LiNbO2 (space group P63/mmc) / evGW0 from r2SCAN / Eg^dir (evGW₀) 2.54 eV
LiTa₃O₈ (space group C2/c, #15) / DFT-r2SCAN / E_form -3.04 eV per atom
Ag₂MgSnSe₄ (space group I4̄2m, #121), (001)-oriented surface / r2SCAN+rVV10 (remark: may be polar) / surface energy σ 1.02 J m-2
Ti₄Ir₃ (space group I4/mmm, #139) / DFT-r2SCAN / volume 15.1 A^3/atom
Sc₂NiSi (space group Amm2, #38) / DFT-r2SCAN / volume 17.4 A^3/atom
InGeTe (space group R3̄m, #166) / DFT-r2SCAN / magnetic moment per atom 0.00 μ_B/atom
Cu₂MnI₄ (space group I4̄2m, #121) / r2SCAN+U / volume 32.7 A^3/atom
dehydroxylated pyrophyllite (Al₂Si₄O₁₁) / DFT-HSE06 / computed minimum vertical gap between the valence and conduction bands 6.12 eV